[GGA-PBE] HfZrSn4S8Se4 (P1), neutral point defect V_{Se} (site 2 of 4), 36-atom simulation cell (remark: doubtful: the moment doesn't fit the electron count, so bands are partly filled on this k-mesh): calculated widest gap near the Fermi level = 0.305 eV, calculated gap between filled and empty levels = 0.000 eV
[r²SCAN] rock-salt aluminum arsenide (Fm-3m): lattice constant a = 5.259 Å, density = 4.653 g/cm³, mean distance to the nearest neighbour = 2.630 Å, shortest distance between two atoms = 2.630 Å [expt.: AlAs (zincblende, F-43m): density = 3.76 g/cm³ (calculated from lattice parameter)]